Simulation summary

Hg2 Pb2 S1 Se3 in #156 by MVS => orientationally averaged effective hole mass (harmonic average) 0.574 m_0
Cu1 Ga1 O6 Si2 in #146, (0001) biaxial strain, ε = -2% by PBEsol (remark: doubtful) => orientationally averaged effective hole mass (harmonic average) 4.997 m_0
Mg4 Se2 Sn1 Te3 in #160 by r²SCAN (remark: doubtful: the gap is so narrow that the bands may be inverted) => orientationally averaged effective hole mass (harmonic average) 0.484 m_0
Ba4 Ge4 Mg1 Sr3 in #6 by MGGAC => orientationally averaged effective hole mass (harmonic average) 0.756 m_0
tetragonal calcium tungsten oxide, +3% (100) biaxial strain, out-of-plane dimension fixed by r²SCAN => orientationally averaged effective hole mass (harmonic average) 2.304 m_0, elastic strain energy 11.77 meV per atom, average in-plane stress (σxx + σyy)/2 (tensile > 0) 4.939 GPa
As1 Li5 O5 in #12 by HSE06 (remark: doubtful) => orientationally averaged effective hole mass (harmonic average) 1.995 m_0
Al1 B1 N2 in #25, under an applied pressure of 2 GPa by rev-vdW-DF2 => orientationally averaged effective hole mass (harmonic average) 1.281 m_0
Mg8 Se1 Te7 in #42, (100) biaxial strain, ε = -1.5% by WC => orientationally averaged effective hole mass (harmonic average) 0.450 m_0
LaYScAlO6 in R3, -1% uniaxial strain along [11-20] by r²SCAN (remark: doubtful) => orientationally averaged effective hole mass (harmonic average) 1.829 m_0
C20H20S2 in P-1, at 1 GPa by rVV10 (remark: doubtful) => orientationally averaged effective hole mass (harmonic average) 2.321 m_0
As1 I1 Te1 in #11, (100) biaxial strain, ε = +1.2% by r2SCAN+D3(BJ) => orientationally averaged effective hole mass (harmonic average) 0.600 m_0, elastic strain energy 1.521 meV per atom, average in-plane stress (σxx + σyy)/2 (tensile > 0) 0.620 GPa
C₁₄H₁₈Br₂N₂Pd in #2 by rVV10 (remark: doubtful) => orientationally averaged effective hole mass (harmonic average) 4.345 m_0